Calculated properties

Formula & Space group & System & experiment & Method & Remark & Result \\
\hline
WSTe & - & sheet, -1% biaxial strain in its plane & - & PBE & - & frequency of the lowest Γ-point optical mode (negative values denote imaginary frequencies) 149.2 cm^-1 \\
Cr$_{2}$Ti$_{3}$N$_{5}$ & C2/m & - & - & MACE-MPA-0 (machine-learned potential) & - & frequency of the lowest Γ-point optical mode (negative values denote imaginary frequencies) 125.7 cm^-1 \\
CsCl-type RbCl & - & biaxial ε$_{∥}$ = -1%, (110) plane & unstrained RbCl (NaCl structure, Fm-3m): electronic permittivity 2.19 (square of refractive index) & PBEsol & - & frequency of the lowest Γ-point optical mode (negative values denote imaginary frequencies) 99.93 cm^-1; average ε$_{∞}$ 2.770 \\
GaTe & - & freestanding sheet & - & PBE & - & frequency of the lowest Γ-point optical mode (negative values denote imaginary frequencies) 46.96 cm^-1 \\
AlCuAg & Imm2 & - & - & MACE-MPA-0 (machine-learned potential) & doubtful & frequency of the lowest Γ-point optical mode (negative values denote imaginary frequencies) 123.9 cm^-1 \\
BaBrI & F$\bar{4}$3m & under an applied pressure of 4 GPa & - & PBE+D3(BJ) & - & frequency of the lowest Γ-point optical mode (negative values denote imaginary frequencies) 107.0 cm^-1 \\
BaBF$_{4}$I & F$\bar{4}$3m & - & - & PET-MAD-S 1.6 (machine-learned potential) & - & frequency of the lowest Γ-point optical mode (negative values denote imaginary frequencies) 44.62 cm^-1 \\
MgAlSi & P4/nmm & - & - & rev-vdW-DF2 & - & frequency of the lowest Γ-point optical mode (negative values denote imaginary frequencies) 120.8 cm^-1 \\
MgCu & Pm$\bar{3}$m & +1.5% shear deformation between [001] and [110] & - & EAM (force field) & - & frequency of the lowest Γ-point optical mode (negative values denote imaginary frequencies) 251.7 cm^-1 \\
ZnIn2S2Se2 & Cmm2 & - & - & PBE & - & frequency of the lowest Γ-point optical mode (negative values denote imaginary frequencies) 60.51 cm^-1 \\
AgTa & Cmmm & - & - & PET-OMat-S (machine-learned potential) & - & frequency of the lowest Γ-point optical mode (negative values denote imaginary frequencies) -32.69 cm^-1 \\
TaNb$_{2}$ZrSi$_{8}$ & C222 & - & - & PET-OMat-S (machine-learned potential) & - & frequency of the lowest Γ-point optical mode (negative values denote imaginary frequencies) 113.5 cm^-1 \\
W$_{3}$S$_{5}$Se & Cm & biaxial ε$_{∥}$ = +3%, (001) plane & - & r2SCAN+D3(BJ)-ATM & - & frequency of the lowest Γ-point optical mode (negative values denote imaginary frequencies) 124.3 cm^-1 \\
Ag3Au3Sn2 & Pm & - & - & MACE-MPA-0 (machine-learned potential) & - & frequency of the lowest Γ-point optical mode (negative values denote imaginary frequencies) 30.88 cm^-1 \\
BN & P-6m2 & -3% uniaxial strain along [11-20] & - & LDA & - & frequency of the lowest Γ-point optical mode (negative values denote imaginary frequencies) 34.71 cm^-1 \\
NaSbO$_{3}$ & Pm$\bar{3}$m & - & - & r2SCAN & - & frequency of the lowest Γ-point optical mode (negative values denote imaginary frequencies) 98.65 cm^-1 \\
Ge$_{2}$SiN$_{4}$ & Cc & uniaxially strained by -1% along [010] & - & PBEsol & - & frequency of the lowest Γ-point optical mode (negative values denote imaginary frequencies) 161.8 cm^-1; average ε$_{∞}$ 5.389; long-wavelength refractive index n$_{∞}$ averaged over polarisation directions 2.321 \\
Cd4TeSe3 & P-43m & on the lattice of Hg4TeSe3 & - & PBEsol & - & frequency of the lowest Γ-point optical mode (negative values denote imaginary frequencies) 42.00 cm^-1 \\
PdAg$_{2}$O$_{2}$ & Immm & - & - & r2SCAN & - & frequency of the lowest Γ-point optical mode (negative values denote imaginary frequencies) 35.08 cm^-1 \\
Mg$_{2}$SbCl & P3m1 & - & - & PET-OMat-S (machine-learned potential) & - & frequency of the lowest Γ-point optical mode (negative values denote imaginary frequencies) 34.44 cm^-1 \\
FeNbSb half-Heusler & - & - & - & PBEsol & - & frequency of the lowest Γ-point optical mode (negative values denote imaginary frequencies) 212.5 cm^-1 \\
InAgTe$_{2}$ & I$\bar{4}$2d & - & - & r2SCAN & - & frequency of the lowest Γ-point optical mode (negative values denote imaginary frequencies) 29.45 cm^-1 \\
1T-TaSe$_{2}$ & - & - & - & LDA & - & frequency of the lowest Γ-point optical mode (negative values denote imaginary frequencies) 159.9 cm^-1 \\
Hg$_{2}$SSe & P$\bar{4}$m2 & - & - & PBEsol & - & frequency of the lowest Γ-point optical mode (negative values denote imaginary frequencies) 18.93 cm^-1 \\
SnSSe & P2/m & uniaxial ε_[001] = +3%, ε$_{⊥}$ = 0 & - & PBE+D3(BJ) & - & frequency of the lowest Γ-point optical mode (negative values denote imaginary frequencies) 63.14 cm^-1 \\
Sn$_{6}$O & P$\bar{3}$1c & - & - & PBE & - & frequency of the lowest Γ-point optical mode (negative values denote imaginary frequencies) -108.5 cm^-1 \\
MoSeTe & - & freestanding sheet & - & PBEsol & - & frequency of the lowest Γ-point optical mode (negative values denote imaginary frequencies) 135.8 cm^-1 \\
LuZnAlC2 & P-4m2 & - & - & PET-OMAD-S (machine-learned potential) & - & frequency of the lowest Γ-point optical mode (negative values denote imaginary frequencies) 111.1 cm^-1 \\
trigonal Te & P3121 & -2.4% biaxial strain in the (0001) plane, other dimensions held & - & PET-OMat-S+D3(BJ) (machine-learned potential) & - & frequency of the lowest Γ-point optical mode (negative values denote imaginary frequencies) 81.24 cm^-1 \\
AlBNSb & R3m & - & - & r2SCAN & - & frequency of the lowest Γ-point optical mode (negative values denote imaginary frequencies) 89.69 cm^-1 \\
Al$_{3}$GaN$_{4}$ & P$\bar{4}$m2 & biaxial ε$_{∥}$ = -3.6%, (110) plane & - & PBEsol+D3(BJ) & - & frequency of the lowest Γ-point optical mode (negative values denote imaginary frequencies) 180.6 cm^-1 \\
HgCdSTe & P3m1 & biaxial ε$_{∥}$ = +0.8%, (0001) plane & - & PBE & - & frequency of the lowest Γ-point optical mode (negative values denote imaginary frequencies) 22.26 cm^-1 \\